crystal & space group & theory & result \\
\hline
orthorhombic Sc2B3C & Imm2 & r2SCAN & density of states within about 0.2 eV of the Fermi level 0.212 states/eV per atom \\
orthorhombic HfTaAl2 & Cmmm & LDA & density of states within about 0.2 eV of the Fermi level 0.566 states/eV per atom; mean Fermi velocity 4.969 10⁵ m/s \\
Hf3Te2 & I4/mmm & LDA & density of states within about 0.2 eV of the Fermi level 0.542 states/eV per atom \\
tetragonal VPd2Cu & P4/mmm & PBEsol & density of states within about 0.2 eV of the Fermi level 0.880 states/eV per atom; mean Fermi velocity 3.396 10⁵ m/s; shear modulus (Hill average) 81.54 GPa; Young's modulus (Hill average) 215.3 GPa; elastic constant C11 322.7 GPa; elastic constant C12 120.5 GPa \\